{"compound": "HfO₂(1̄11) (monoclinic, hydroxylated, terminal OH 2.3/nm², bridging OH 2.3/nm²)", "system": "tetrakis(dimethylamido)hafnium adsorbed on a full inhibitor layer of aniline (bound by aniline + OH* → C6H6N* + H2O; 4.6 per nm²), less one molecule per cell,, A = 1.31 nm² per cell", "method": "transition-state theory on ωB97M-V//r2SCAN+rVV10", "remark": "not checked against measurements; with estimated vibrations", "Arrhenius activation energy Ea,des for desorption of the intact molecule, T = 250 °C [eV]": 0.76, "base-10 logarithm of the rate constant for desorption of the intact molecule in s⁻¹ at 150 °C": 10.0, "base-10 logarithm of the rate constant for desorption of the intact molecule in s⁻¹ at 250 °C": 11.8, "base-10 logarithm of the rate constant for desorption of the intact molecule in s⁻¹ at 350 °C": 12.9}
{"compound": "rutile SnO₂(110) bearing 4.7 on-top (terminal) OH and 4.7 bridging OH per square nanometre", "system": "HfCl4 adsorbed, A = 1.29 nm² per cell", "method": "transition-state theory on HSE06-D3(BJ)//r2SCAN+rVV10", "remark": "not checked against measurements; sensitive to the slab's thickness", "Arrhenius activation energy Ea,des for desorption of the intact molecule, T = 250 °C [eV]": 2.04, "base-10 logarithm of the rate constant for desorption of the intact molecule in s⁻¹ at 150 °C": -7.5, "base-10 logarithm of the rate constant for desorption of the intact molecule in s⁻¹ at 250 °C": -2.9, "base-10 logarithm of the rate constant for desorption of the intact molecule in s⁻¹ at 350 °C": 0.3, "base-10 logarithm of the rate constant for desorption of the intact molecule in s⁻¹ at 450 °C": 2.5}
{"compound": "wz-CoO(0001) with 5.7 bridging OH nm⁻², as a model of the native oxide on cobalt", "system": "bis(acetylacetonato)dicarbonylruthenium adsorbed, surface cell area 1.40 nm², p = 10 Pa", "method": "transition-state theory on optB88-vdW//r2SCAN+rVV10", "remark": "not checked against measurements; a lower, reacted state exists; this method nearly closes the oxide's gap", "log10 of the fractional coverage of physisorbed or chemisorbed intact molecules in equilibrium with the gas at 250 °C, not counting reactions": -5.0}
{"compound": "clean TiN(100) surface", "system": "reaction Mo(CO)6 → Mo(CO)5* + CO* at a full inhibitor layer of butanethiol (bound by BuSH → C4H9S* + ½ H2; 5.6 per nm²), less one molecule per cell,, surface cell area 1.78 nm², p = 10 Pa", "method": "transition-state theory on optB88-vdW//r2SCAN+rVV10", "remark": "not checked against measurements; a structure isn't fully relaxed; from a constrained structure, not a true saddle; other bonds change too; the product can fall back, so it assumes a further step that takes 1 s; the reference layer relaxed to a lower form; with estimated vibrations", "log₁₀ of the net reaction rate per surface site (s⁻¹) at 150 °C, side reactions ignored": -28.0, "log₁₀ of the net reaction rate per surface site (s⁻¹) at 250 °C, side reactions ignored": -25.2, "log₁₀ of the net reaction rate per surface site (s⁻¹) at 350 °C, side reactions ignored": -23.7}
{"compound": "bare (110) face of molybdenum", "system": "MoF6 adsorbed on a full inhibitor layer of bis(dimethylamino)dimethylsilane (bound by SiMe2(NMe2)2 → SiC6H17N2* + ½ H2; 2.0 per nm²), surface cell area 1.54 nm², p = 10 Pa", "method": "transition-state theory on optB88-vdW//r2SCAN+rVV10", "remark": "not checked against measurements; the adsorbed precursor is ionized, so this holds only at about one per cell; with estimated vibrations", "log10 of the fractional coverage of physisorbed or chemisorbed intact molecules in equilibrium with the gas at 400 °C, not counting reactions": 0.0}
{"compound": "bare (110) face of tungsten", "system": "tricarbonyl(cycloheptatriene)molybdenum adsorbed on a full inhibitor layer of 3-hexyne (bound by hexyne → C6H9* + ½ H2; 3.4 per nm²), less one molecule per cell,, A = 1.48 nm² per cell", "method": "transition-state theory on r2SCAN+rVV10", "remark": "not checked against measurements; it binds more strongly between the inhibitors; with estimated vibrations", "lg(A/s⁻¹) for desorption of the undissociated molecule, T = 250 °C": 21.6, "base-10 logarithm of the rate constant for desorption of the intact molecule in s⁻¹ at 150 °C": 9.4, "base-10 logarithm of the rate constant for desorption of the intact molecule in s⁻¹ at 250 °C": 11.8}
{"compound": "bare (0001) face of ruthenium", "system": "reaction Ru(tmm)(CO)3 → Ru(tmm)(CO)2* + CO* (Ru(tmm)(CO)3 = tricarbonyl(trimethylenemethane)ruthenium) at a full inhibitor layer of 1,3-diisopropylimidazol-2-ylidene (bound by IiPr → C9H15N2* + ½ H2; 1.9 per nm²), less one molecule per cell,, A = 1.57 nm² per cell", "method": "rev-vdW-DF2//r2SCAN+rVV10", "remark": "not checked against measurements; a higher saddle may lie on the way", "apparent activation energy relative to the separated reactants [eV]": -3.29, "activation energy from the adsorbed state [eV]": 0.05, "ETS(inhibited) − ETS(uninhibited), each at its best site [eV]": 0.04}
{"compound": "non-crystalline Si₃N₄ with 4.3 surface NH₂ and 4.3 surface NH per square nanometer", "system": "reaction [C6H5O]* + MoCl5 → Cl* + [C6H5O]MoCl4 at a full inhibitor layer of phenol (bound by phenol → C6H5O* + H*; 1.7 per nm²), A = 1.16 nm² per cell", "method": "HSE06-D3(BJ)//r2SCAN+rVV10", "remark": "not checked against measurements; its edge-sharing tetrahedra may be unusually reactive; its electronic state is in doubt; one patch of a glass that a learned potential made; the slab has a lower form", "ΔE, separated reactants → adsorbed products [eV]": -1.01}
{"compound": "amorphous Al₂O₃ with 7.2×10¹⁴ OH/cm²", "system": "reaction O-H* + SiH2Cl2 → O-SiH2Cl* + HCl, A = 1.11 nm² per cell", "method": "HSE06-D3(BJ)//r2SCAN+rVV10", "remark": "r2SCAN+rVV10 missed its lab check on barriers; a lower path may exist; an adduct forms first, over the path's highest saddle; one patch of a glass that a learned potential made; the saddle covers only part of the step; the slab has a lower form", "transition-state energy of an earlier step on adsorption (relative to the separated reactants) [eV]": -0.50}
{"compound": "OH-terminated a-MoO₃ (4.1 OH/nm²) as a model for molybdenum native oxide", "system": "reaction O-[C6H11]* + Hf(NMe2)4 → O-Hf(NMe2)3* + [C6H11]NMe2 (Hf(NMe2)4 = tetrakis(dimethylamido)hafnium) at a full inhibitor layer of 3-hexyne (bound by hexyne + H* → C6H11*; 2.7 per nm²), less one molecule per cell,, surface cell area 1.46 nm², p = 10 Pa", "method": "transition-state theory on HSE06-D3(BJ)//r2SCAN+rVV10", "remark": "not checked against measurements; from a constrained structure, not a true saddle; its electronic state is in doubt; one patch of a glass that a learned potential made; with estimated vibrations", "log₁₀ of the net reaction rate per surface site (s⁻¹) at 150 °C, side reactions ignored": -3.5, "log₁₀ of the net reaction rate per surface site (s⁻¹) at 250 °C, side reactions ignored": -3.5, "log₁₀ of the net reaction rate per surface site (s⁻¹) at 350 °C, side reactions ignored": -3.5}
{"compound": "bare Cu(111)", "system": "reaction HfCl4 → HfCl3* + Cl* at a full inhibitor layer of benzoic acid (bound by PhCOOH → C7H5O2* + ½ H2; 5.4 per nm²), less one molecule per cell,, 1.48 nm² cell", "method": "r2SCAN+rVV10", "remark": "not checked against measurements; the inhibitors move aside, over an unknown barrier", "ΔE, separated reactants → adsorbed products [eV]": -0.56}
{"compound": "methyl-terminated amorphous SiO₂ with residual OH (2.8 Si-CH₃ and 1.4 OH per nm²), a model of SiOCH", "system": "reaction Ru(tmm)(CO)3 → Ru(tmm)(CO)2* + CO (Ru(tmm)(CO)3 = tricarbonyl(trimethylenemethane)ruthenium) at a full inhibitor layer of (tert-butyl)(dimethylamino)dimethylsilane (bound by SiMe2(tBu)(NMe2) + H* → SiC6H15* + C2H7N; 0.7 per nm²), A = 1.45 nm² per cell", "method": "r2SCAN+rVV10", "remark": "not checked against measurements; a spectator ligand has slipped on or left its metal; from a constrained structure, not a true saddle; one patch of a glass that a learned potential made; the constraint may raise the top; the slab may have a lower form; the true top may be higher", "apparent activation energy relative to the separated reactants [eV]": 1.83, "activation energy from the adsorbed state [eV]": 2.41, "ETS(inhibited) − ETS(uninhibited), each at its best site [eV]": 0.63}
{"compound": "disordered RuO2 layer on Ru(0001), with 3.8 OH per nm² (a model of ruthenium's native oxide)", "system": "reaction Ru(chd)(CO)3 → C9H7O3Ru* + H* (by C-H scission; Ru(chd)(CO)3 = tricarbonyl(1,3-cyclohexadiene)ruthenium), 1.57 nm² cell, gas at 10 Pa", "method": "transition-state theory on optB88-vdW//r2SCAN+rVV10", "remark": "r2SCAN+rVV10 missed its lab check on sticking probabilities; a lower, reacted state exists; its electronic state is in doubt; one patch of a glass that a learned potential made; with estimated vibrations", "common logarithm of the forward reaction rate coefficient (per second, from the adsorbed state) at 250 °C": 1.6}
{"compound": "θ-TaN(0001) with 1 ML NH on the next-layer N sites", "system": "reaction N-H* + MoO2Cl2 → N-MoOCl2(OH)*, A = 0.89 nm² per cell", "method": "rev-vdW-DF2//r2SCAN+rVV10", "remark": "r2SCAN+rVV10 missed its lab check on barriers; crowded by its periodic images; its electronic state is in doubt; the adsorbed molecule is an ion", "activation energy from the adsorbed state [eV]": 1.06}
{"compound": "amorphous Ta2O5 with 4.7 OH per nm², carrying the product of Ru(PhEt)(Et-chd) → RuC8H12* + C8H10* (and then C8H10 leaves to the gas)", "system": "reaction Ru(Et-chd)* + H2 → RuH(Et-chd·H)*, surface cell area 1.27 nm², p = 10 Pa", "method": "transition-state theory on HSE06-D3(BJ)//r2SCAN+rVV10", "remark": "not checked against measurements; a barrierless path may exist; a lower path may exist; includes a rearrangement of the surface; one patch of a glass that a learned potential made; the precursor's own reaction is doubtful; the slab has a lower form; with estimated vibrations", "common logarithm of the forward reaction rate coefficient (per second, from the adsorbed state) at 250 °C": 5.3}
{"compound": "bare (0001) face of cobalt", "system": "reaction MoCl5 → MoCl4* + Cl* at a full inhibitor layer of trimethoxy(propyl)silane (bound by Si(nPr)(OMe)3 → SiC6H15O3* + ½ H2; 1.4 per nm²), less one molecule per cell,, A = 1.47 nm² per cell", "method": "r2SCAN+rVV10", "remark": "not checked against measurements; its electronic state is in doubt; other bonds change too", "ΔE, separated reactants → adsorbed products [eV]": -5.21}
{"compound": "2×1-reconstructed Ge(100) with both atoms of each dimer terminated by one H apiece", "system": "reaction Ge-H* + MoF6 → Ge-F* + MoHF5, surface cell area 1.28 nm², p = 10 Pa", "method": "transition-state theory on optB88-vdW//r2SCAN+rVV10", "remark": "r2SCAN+rVV10 missed its lab check on sticking probabilities; a higher saddle may lie on the way; an electron probably moves on adsorption; the path was followed in a higher electronic state", "log₁₀ of the net reaction rate per surface site (s⁻¹) at 150 °C, side reactions ignored": -5.4, "log₁₀ of the net reaction rate per surface site (s⁻¹) at 250 °C, side reactions ignored": -3.4, "log₁₀ of the net reaction rate per surface site (s⁻¹) at 350 °C, side reactions ignored": -2.4, "log₁₀ of the net reaction rate per surface site (s⁻¹) at 450 °C, side reactions ignored": -1.8}
{"compound": "bare (111) face of platinum", "system": "H2 adsorbed on a full inhibitor layer of acetylacetone (enol) (bound by Hacac → C5H7O2* + ½ H2; 2.4 per nm²), surface cell area 1.67 nm², p = 10 Pa", "method": "transition-state theory on r2SCAN+rVV10", "remark": "this method missed its lab check on layers' densities and losses", "log10 of the fractional coverage of physisorbed or chemisorbed intact molecules in equilibrium with the gas at 250 °C, not counting reactions": -7.1}
{"compound": "H-terminated Si₀.₅Ge₀.₅(100)-(2×1) (one H per dimer atom)", "system": "reaction Ge-H* + RuCp2 → Ge-Ru(C5H5)* + CpH (RuCp2 = bis(cyclopentadienyl)ruthenium), A = 1.22 nm² per cell", "method": "r2SCAN+rVV10", "remark": "not checked against measurements; one random arrangement of the alloy", "ΔE, separated reactants → adsorbed products [eV]": 1.08, "ΔEr for non-interacting reactants going to non-interacting products [eV]": 1.92, "ΔE_des (gaseous product) [eV]": 0.83}
{"compound": "monoclinic ZrO₂(1̄11), hydroxylated (4.5 bridging OH per nm²)", "system": "reaction O-H* + Zr(NMe2)4 → O-Zr(NMe2)3* + HNMe2 (Zr(NMe2)4 = tetrakis(dimethylamido)zirconium) at a full inhibitor layer of butanethiol (bound by BuSH + OH* → C4H9S* + H2O; 3.0 per nm²), less one molecule per cell,, A = 1.33 nm² per cell", "method": "r2SCAN+rVV10", "remark": "an unconfirmed saddle; other bonds change too", "Bader charge of the reacting H atom at the transition state [e]": 0.57, "Bader charge of the reacting Zr atom at the transition state [e]": 2.47, "Bader charge of the reacting N atom at the transition state [e]": -1.22}
{"compound": "2×1 reconstruction of Si(100) with one NH₂ and one H coadsorbed on each dimer and NH₂ at the same end of every dimer in a row", "system": "tetrakis(ethylmethylamido)hafnium adsorbed, A = 1.18 nm² per cell", "method": "optB88-vdW//r2SCAN+rVV10", "remark": "not checked against measurements; crowded by its periodic images", "E_ads of the molecule (negative = bound) [eV]": -1.21}